First-principles data

Formula; Space group; Method; Result
barium nickel gold arsenide (Ba2NiAuAs2); #187; r2SCAN+rVV10; "electrons per atom (filled shells, As 4s) 1.8; band centre from the Fermi level (filled shells, As 4s) -10.65 eV; electrons per atom (filled shells, As 4p) 4.4; band centre from the Fermi level (filled shells, As 4p) -2.52 eV"
Ca7Ge2NbN9; #11; r2SCAN; "electrons per atom (filled shells, Ge 4s) 1.0; band centre from the valence band top (filled shells, Ge 4s) -10.33 eV; electrons per atom (filled shells, Ge 4p) 1.2; band centre from the valence band top (filled shells, Ge 4p) -3.60 eV; electrons per atom (filled shells, Nb 4d) 3.1; band centre from the valence band top (filled shells, Nb 4d) -2.57 eV"
strontium sulfide (SrS2); #71; r2SCAN+rVV10; "electrons per atom (filled shells, S 3p) 4.8; band centre from the valence band top (filled shells, S 3p) -3.09 eV"
La2PtZn4Ga3 intermetallic; #115; r2SCAN; "electrons per atom (filled shells, Zn 3d) 9.9; band centre from the Fermi level (filled shells, Zn 3d) -7.44 eV; electrons per atom (filled shells, Ga 4s) 1.4; band centre from the Fermi level (filled shells, Ga 4s) -6.51 eV; electrons per atom (filled shells, Ga 4p) 2.9; band centre from the Fermi level (filled shells, Ga 4p) -2.48 eV"
HfTiNb14 intermetallic; #65; r2SCAN; "electrons per atom (filled shells, Hf 5d) 3.0; band centre from the Fermi level (filled shells, Hf 5d) -1.59 eV; electrons per atom (filled shells, Ti 3d) 2.7; band centre from the Fermi level (filled shells, Ti 3d) -1.17 eV; electrons per atom (filled shells, Nb 4d) 4.3; band centre from the Fermi level (filled shells, Nb 4d) -1.63 eV"
Ti2Ir2Cu2GaAl; #115; r2SCAN; "electrons per atom (filled shells, Ga 4s) 1.2; band centre from the Fermi level (filled shells, Ga 4s) -7.67 eV; electrons per atom (filled shells, Ga 4p) 2.7; band centre from the Fermi level (filled shells, Ga 4p) -3.89 eV; electrons per atom (filled shells, Al 3p) 2.6; band centre from the Fermi level (filled shells, Al 3p) -3.87 eV"
LaY4Bi5 intermetallic; #71; r2SCAN+rVV10; "electrons per atom (filled shells, La 5d) 2.0; electrons per atom (filled shells, La 4f) 0.2; band centre from the Fermi level (filled shells, La 4f) -1.42 eV; electrons per atom (filled shells, Y 4d) 1.9; electrons per atom (filled shells, Bi 6s) 1.6; band centre from the Fermi level (filled shells, Bi 6s) -10.70 eV"
Sc4PtGa3; Pmm2; r2SCAN; "electrons per atom (filled shells, Ga 4p) 2.6; band centre from the Fermi level (filled shells, Ga 4p) -2.42 eV"
Sr2ZnSn3 intermetallic; #8; r2SCAN; "electrons per atom (filled shells, Zn 3d) 10; band centre from the Fermi level (filled shells, Zn 3d) -7.86 eV; electrons per atom (filled shells, Sn 5s) 1.6; band centre from the Fermi level (filled shells, Sn 5s) -7.76 eV; electrons per atom (filled shells, Sn 5p) 3.5; band centre from the Fermi level (filled shells, Sn 5p) -2.61 eV"
strontium silver neptunium oxide (Sr2AgNpO6); #12; r2SCAN; "electrons per atom (filled shells, Ag 4d) 9.4; band centre from the valence band top (filled shells, Ag 4d) -3.69 eV; electrons per atom (filled shells, Np 6d) 1.7; band centre from the valence band top (filled shells, Np 6d) -4.17 eV; electrons per atom (filled shells, Np 5f) 3.7; band centre from the valence band top (filled shells, Np 5f) -2.06 eV"
NaLiY2Te4; P2/m; r2SCAN+rVV10; "electrons per atom (filled shells, Y 4d) 1.8; electrons per atom (filled shells, Te 5s) 1.7; band centre from the valence band top (filled shells, Te 5s) -10.32 eV; electrons per atom (filled shells, Te 5p) 4.8; band centre from the valence band top (filled shells, Te 5p) -1.90 eV"
Ba3AgIn3 intermetallic; #12; r2SCAN; "electrons per atom (filled shells, In 5p) 2.8; band centre from the Fermi level (filled shells, In 5p) -1.34 eV"
sodium uranium plutonium telluride (Na2UPuTe4); #10; r2SCAN+rVV10; "electrons per atom (filled shells, U 6d) 2.1; electrons per atom (filled shells, U 5f) 3.1; band centre from the Fermi level (filled shells, U 5f) -0.62 eV; electrons per atom (filled shells, Pu 6d) 2.0; electrons per atom (filled shells, Pu 5f) 5.5; band centre from the Fermi level (filled shells, Pu 5f) -1.16 eV"
strontium bismuth oxide (SrBiO3); #15; r2SCAN; "electrons per atom (filled shells, Bi 6s) 1.4; band centre from the valence band top (filled shells, Bi 6s) -8.87 eV; electrons per atom (filled shells, Bi 6p) 1.2; band centre from the valence band top (filled shells, Bi 6p) -4.45 eV; electrons per atom (filled shells, O 2p) 5.1; band centre from the valence band top (filled shells, O 2p) -2.64 eV"
C6H5Cl2NaO4S; #14; r2SCAN+rVV10; "electrons per atom (filled shells, H 1s) 0.6; band centre from the valence band top (filled shells, H 1s) -5.93 eV; electrons per atom (filled shells, C 2p) 2.8; band centre from the valence band top (filled shells, C 2p) -4.70 eV; electrons per atom (filled shells, O 2p) 4.9; band centre from the valence band top (filled shells, O 2p) -3.08 eV"
CoRuS2; P-4m2; r2SCAN+rVV10; "electrons per atom (filled shells, Co 3d) 7.9; band centre from the Fermi level (filled shells, Co 3d) -2.29 eV; electrons per atom (filled shells, Ru 4d) 7.1; band centre from the Fermi level (filled shells, Ru 4d) -3.83 eV; electrons per atom (filled shells, S 3p) 4.3; band centre from the Fermi level (filled shells, S 3p) -5.68 eV"
Y4Ag3; I4/mmm; r2SCAN; "electrons per atom (filled shells, Y 4d) 2.1; band centre from the Fermi level (filled shells, Y 4d) -1.35 eV; electrons per atom (filled shells, Ag 4d) 9.8; band centre from the Fermi level (filled shells, Ag 4d) -5.13 eV"
strontium cobalt boride (SrCo12B6); #166; r2SCAN; "electrons per atom (filled shells, Co 3d) 7.8; band centre from the Fermi level (filled shells, Co 3d) -2.25 eV; electrons per atom (filled shells, B 2p) 2.7; band centre from the Fermi level (filled shells, B 2p) -4.24 eV"
Y4AuGa3 intermetallic; #25; r2SCAN; "electrons per atom (filled shells, Y 4d) 1.9; band centre from the Fermi level (filled shells, Y 4d) -1.77 eV; electrons per atom (filled shells, Au 5d) 9.5; band centre from the Fermi level (filled shells, Au 5d) -5.07 eV; electrons per atom (filled shells, Ga 4s) 1.1; band centre from the Fermi level (filled shells, Ga 4s) -6.19 eV"
zirconium gold gallium carbide (Zr4AuGaC2); #187; r2SCAN; "electrons per atom (filled shells, Ga 4p) 2.2; band centre from the Fermi level (filled shells, Ga 4p) -1.82 eV; electrons per atom (filled shells, C 2p) 3.3; band centre from the Fermi level (filled shells, C 2p) -3.16 eV"
BaSnSi2O6; #63; r2SCAN; "electrons per atom (filled shells, Si 3p) 0.9; band centre from the valence band top (filled shells, Si 3p) -5.62 eV; electrons per atom (filled shells, O 2p) 5.2; band centre from the valence band top (filled shells, O 2p) -3.69 eV"
BaPd4In6 intermetallic; #121; r2SCAN; "electrons per atom (filled shells, Ba 5p) 5.9; band centre from the Fermi level (filled shells, Ba 5p) -13.54 eV; electrons per atom (filled shells, Pd 4d) 9.3; band centre from the Fermi level (filled shells, Pd 4d) -3.15 eV; electrons per atom (filled shells, In 5s) 1.3; band centre from the Fermi level (filled shells, In 5s) -5.28 eV"
barium cerium oxide (Ba2Ce2O5); #12; r2SCAN+U; "electrons per atom (filled shells, Ba 5p) 5.8; band centre from the valence band top (filled shells, Ba 5p) -13.63 eV; electrons per atom (filled shells, Ce 5d) 1.2; band centre from the valence band top (filled shells, Ce 5d) -4.45 eV; electrons per atom (filled shells, Ce 4f) 1.2; band centre from the valence band top (filled shells, Ce 4f) -0.43 eV"
PrNi4Cd intermetallic; #216; r2SCAN; "electrons per atom (filled shells, Pr 5d) 3.0; band centre from the Fermi level (filled shells, Pr 5d) -2.64 eV; electrons per atom (filled shells, Ni 3d) 8.9; band centre from the Fermi level (filled shells, Ni 3d) -1.62 eV; electrons per atom (filled shells, Cd 4d) 9.9; band centre from the Fermi level (filled shells, Cd 4d) -9.10 eV"